DFT results

thermal ALD of Ru on Ru(0001) from Ru(CH3)Cp(CO)2, then H2, doses: 10 Pa for 2 s then 100 Pa for 10 s, with 5 s purges by a mean-field microkinetic model on RPBE//rev-vdW-DF2 (worse than guessing on published processes) (remark: this model missed its lab check; the model has no sink for the precursor's carbon, so any that stays limits growth; no growth of Ru, with solid C favoured; that may be false, as this functional puts deposition too far uphill; not yet steady) => net areal density of Ru atoms added per cycle at 100 °C 0.0093 atoms/nm², net areal density of Ru atoms added per cycle at 200 °C 0.00 atoms/nm²